Task: estimate the DFT (PBEsol) result for orthorhombic Au<sub>8</sub>In<sub>2</sub>Ge in Immm.
Answer: ΔE<sub>f</sub> -0.07 eV atom⁻¹

Task: estimate the r2SCAN0 result for triclinic Ca<sub>4</sub>TiN<sub>4</sub> in P-1.
Answer: calculated maximum bandgap in the neighbourhood of the Fermi energy 3.428 eV and calculated energy separation between the highest filled and lowest empty states 3.428 eV

Task: estimate the r2SCAN+D4 result for Va<sub>As</sub>[0] (site 3 of 5) in monoclinic ordered Ga<sub>0.25</sub>Al<sub>0.75</sub>As<sub>0.625</sub>Sb<sub>0.375</sub> in Cm (32-atom supercell, referenced to the pure elements).
Answer: ΔE<sub>f</sub> 4.11 eV

Q: What does hybrid DFT (HSE06) give for Cd<sub>Sn</sub> in hexagonal Ti<sub>5</sub>Sn<sub>3</sub> in P6<sub>3</sub>/mcm (1/12 substitution)?
A: The density of states within about 0.4 eV of the Fermi energy is 0.506 states/eV per atom.